Simulation summary

| formula | space group | method | bare intraband plasma frequency ħω_p [eV] | minimum unscreened plasma energy over polarizations [eV] | lowest plasmon energy ħω_pl [eV] | solar absorptance αs (opaque) [%] | fraction of daylight transmitted by a 10-nm-thick film [%] | energy width ΔE of the hyperbolic window [eV] |
|---|---|---|---|---|---|---|---|---|
| Nb-Co-Ir compound Nb₂Co₂Ir | P4/mbm | r2SCAN | 2.90 | 2.51 | 14.29 | 42 | 15 | 0.00 |
| BaPd2AsP | I4/mmm | r2SCAN | 4.32 | 2.56 | 12.75 | 49 | 43 | 0.00 |